Calculated properties

With transition-state theory on rev-vdW-DF2//r²SCAN+rVV10 (no better than guessing on published processes), we obtain for the initial uptake of tetrakis(ethylmethylamido)hafnium with no inhibitor on bare WC(0001), ending in W versus amorphous SiO2 with 4.1 OH per nm² (precursor at 10 Pa) (remark: this method missed its lab check on sticking probabilities; first steps on ideal surfaces, not a film's selectivity; one patch of a glass that a learned potential made; the slab has a lower form; this approach missed its lab check on selectivity; uptake on SiO2 may be too high; uptake on WC(0001) may be too high) a log₁₀(r(WC(0001))/r(SiO2)), T = 150 °C of 0.0, a log₁₀(r(WC(0001))/r(SiO2)), T = 250 °C of 0.0 and a log₁₀(r(WC(0001))/r(SiO2)), T = 350 °C of 0.0.